Simulation summary

gray arsenic (space group R-3m) (ε_[1-100] = +1%, uniaxial) was studied in r²SCAN+D3(BJ), where its average Poisson strain equals -0.421 %. Within DFT (r2SCAN), Sr3TiFe2O9 (space group P4/mmm) (ε_[110] = -1.6%, uniaxial) is found to have an average Poisson strain of 0.403 %. MgZn5S3Te3 (space group P3m1) (ε_[11-20] = +0.75%, uniaxial) was studied in DFT (PBEsol), where its average Poisson strain equals -0.227 %. Within DFT (PBEsol), Sr2FeIr4Ge3 (space group P-4m2) (ε_[110] = -0.75%, uniaxial) is found to have an average Poisson strain of 0.240 %. Hg2PoTe (space group P4/mmm) (ε_[110] = +2%, uniaxial) was studied in DFT (r2SCAN), where its average Poisson strain equals -0.505 %. SrIrGe3 (space group I4mm) (ε_[110] = +1.5%, uniaxial) was studied in DFT (r2SCAN), where its average Poisson strain equals -0.442 %. YFe2GeP (space group I4mm) (ε_[110] = +2.4%, uniaxial) was studied in DFT (r2SCAN), where its average Poisson strain equals -0.583 %. Zr2FeIr2CoAl2 (space group P-4m2) (+1.5% uniaxial strain along [001]) was studied in DFT (PBEsol), where its average Poisson strain equals -0.546 %. Ti4GeC2P (space group P-6m2) (ε_[11-20] = -1%, uniaxial) was studied in DFT (r2SCAN), where its average Poisson strain equals 0.223 %. Within hybrid DFT (HSE06), Cd4SSe2Te (space group P-4m2) (ε_[001] = -0.5%, uniaxial) is found to have an average Poisson strain of 0.181 %. Cd5S4Se (space group I4/m) (ε_[001] = -1%, uniaxial) was studied in DFT (r2SCAN), where its average Poisson strain equals 0.289 %. Within r²SCAN+D3(BJ), 1T-TiS2 (space group P-3m1) (+1% uniaxial strain along [0001]) is found to have an average Poisson strain of -0.081 %. Within DFT (r2SCAN), Sn2GePb (space group I-42d) (+0.75% uniaxial strain along [001]) is found to have an average Poisson strain of -0.249 %. Within DFT (PBEsol), FeCo5Pd (space group R3m) (ε_[11-20] = -1.6%, uniaxial) is found to have an average Poisson strain of 0.490 %. Cs2KSnOF5 (space group I4mm) (ε_[110] = -2.4%, uniaxial) was studied in hybrid DFT (HSE06), where its average Poisson strain equals 0.662 %. H2Ca2O3 (space group P-3m1) (ε_[11-20] = +0.8%, uniaxial) was studied in r²SCAN+rVV10, where its average Poisson strain equals -0.169 %. Within DFT (r2SCAN), Mo2GaC MAX phase (space group P63/mmc) (ε_[0001] = -1.6%, uniaxial) is found to have an average Poisson strain of 0.731 %. Within DFT (r2SCAN), PdCu8 (space group I4/mmm) (ε_[001] = +2.4%, uniaxial) is found to have an average Poisson strain of -0.929 %. Within hybrid DFT (HSE06), CuPN2 (space group I-42d) (-1.6% uniaxial strain along [001]) is found to have an average Poisson strain of 0.631 %. Within DFT (r2SCAN), Ti2Fe3Al (space group P4/mmm) (ε_[001] = +1%, uniaxial) is found to have an average Poisson strain of -0.219 %. Within r²SCAN+D3(BJ), α-stannous oxide (space group P4/nmm) (ε_[110] = -2.4%, uniaxial) is found to have an average Poisson strain of 0.393 %. nickelphosphide (trinickel phosphide) (ε_[001] = -1.2%, uniaxial) was studied in DFT (r2SCAN), where its average Poisson strain equals 0.478 %. Within hybrid DFT (HSE06), alpha-Al4SiC4 (ε_[0001] = -2%, uniaxial) is found to have an average Poisson strain of 0.227 %. Nb7Co6 μ phase (ε_[11-20] = +1.5%, uniaxial) was studied in DFT (r2SCAN), where its average Poisson strain equals -0.382 %.